Simulation summary

| crystal | case | theory | remark | energy relative to AbbA BaaB stacking [meV per unit cell] | interlayer spacing between the facing atomic planes [Å] |
|---|---|---|---|---|---|
| antiparallel bilayer of GaSe midway between AbbA BaaB and AbbA CbbC stacking | sites lettered from the bottom, anions in capitals | LDA | not checked against measurements | 14.25 | 3.246 |